Computed values

| formula | space group | functional | result | experimental value |
|---|---|---|---|---|
| orthorhombic Mn<sub>2</sub>InO<sub>5</sub> | Cmcm | r2SCAN+U | maximum integrated spin magnetization within an atomic sphere 3.05 μ_B; altermagnetic stabilisation energy, min E<sub>other</sub> − min E<sub>AM</sub> -22 meV per magnetic atom | - |
| cubic CoCl<sub>2</sub> | I-43m | r2SCAN+U+rVV10 | maximum integrated spin magnetization within an atomic sphere 2.57 μ_B; altermagnetic stabilisation energy, min E<sub>other</sub> − min E<sub>AM</sub> -8.4 meV per magnetic atom | CoCl2 (rhombohedral, R-3m): ordered moment = 3.1 μB (for Co, neutron diffraction) |
| cubic Ba<sub>4</sub>Bi<sub>3</sub>NiO<sub>12</sub> | Im-3m | r2SCAN+U | maximum integrated spin magnetization within an atomic sphere 1.69 μ_B | - |
| HfFeRhSn | F-43m | DFT (r2SCAN) | maximum integrated spin magnetization within an atomic sphere 2.10 μ_B | - |
| Ce6RuBr10 | P-1 | r2SCAN+U | maximum integrated spin magnetization within an atomic sphere 1.12 μ_B | - |
| monoclinic VSbF<sub>2</sub> | C2/m | r2SCAN+U+rVV10 | maximum integrated spin magnetization within an atomic sphere 2.24 μ_B | - |
| monoclinic Fe<sub>2</sub>Te<sub>4</sub>O<sub>11</sub> | P2<sub>1</sub>/c | r2SCAN+U | maximum integrated spin magnetization within an atomic sphere 3.96 μ_B; altermagnetic stabilisation energy, min E<sub>other</sub> − min E<sub>AM</sub> -5.5 meV per magnetic atom | - |
| cubic YbPd<sub>3</sub>B | Pm-3m | DFT (r2SCAN) | maximum integrated spin magnetization within an atomic sphere 0.36 μ_B | - |
| tetragonal Ta<sub>4</sub>Fe<sub>5</sub>Zn | P4/mmm | DFT (r2SCAN) | maximum integrated spin magnetization within an atomic sphere 1.79 μ_B | - |
| SrGdAgS3 | C2/m | DFT (r2SCAN) | maximum integrated spin magnetization within an atomic sphere 6.96 μ_B | - |
| Sc4FeIr | C2/c | DFT (r2SCAN) | maximum integrated spin magnetization within an atomic sphere 2.04 μ_B | - |
| cubic HfTiMoCo | F-43m | DFT (r2SCAN) | maximum integrated spin magnetization within an atomic sphere 0.82 μ_B | - |
| tetragonal Ag<sub>3</sub>Cu<sub>2</sub>F<sub>7</sub> | I4/mmm | r2SCAN+U | maximum integrated spin magnetization within an atomic sphere 0.79 μ_B | - |
| Sc4TiAl5 | P4/mmm | DFT (r2SCAN) | maximum integrated spin magnetization within an atomic sphere 0.75 μ_B | - |
| monoclinic Sc<sub>2</sub>V<sub>3</sub>Si<sub>4</sub> | P2<sub>1</sub>/c | DFT (r2SCAN) | maximum integrated spin magnetization within an atomic sphere 0.57 μ_B | - |
| NiInGaO4 | Imma | r2SCAN+U | maximum integrated spin magnetization within an atomic sphere 1.70 μ_B; altermagnetic stabilisation energy, min E<sub>other</sub> − min E<sub>AM</sub> -9.8 meV per magnetic atom | - |
| rhombohedral Ca<sub>3</sub>Co<sub>7</sub>B<sub>2</sub> | R-3m | DFT (r2SCAN) | maximum integrated spin magnetization within an atomic sphere 1.92 μ_B | - |
| orthorhombic LaSi | Cmcm | DFT (r2SCAN) | maximum integrated spin magnetization within an atomic sphere 0.16 μ_B | - |
| GaRh3O6 | P2/m | DFT (r2SCAN) | maximum integrated spin magnetization within an atomic sphere 0.28 μ_B | - |
| orthorhombic CoPt<sub>3</sub>Cu<sub>2</sub> | Cmmm | DFT (r2SCAN) | maximum integrated spin magnetization within an atomic sphere 2.24 μ_B | - |
| monoclinic MnScInTe<sub>3</sub> | P2<sub>1</sub>/m | r2SCAN+rVV10 | maximum integrated spin magnetization within an atomic sphere 4.18 μ_B | - |
| tetragonal SrFeGe<sub>3</sub> | I4mm | DFT (r2SCAN) | maximum integrated spin magnetization within an atomic sphere 2.21 μ_B | - |
| tetragonal Ti<sub>2</sub>VZnC | P4/mmm | DFT (r2SCAN) | maximum integrated spin magnetization within an atomic sphere 1.02 μ_B | - |
| tetragonal HfTiGe | I4/mmm | DFT (r2SCAN) | maximum integrated spin magnetization within an atomic sphere 0.71 μ_B | - |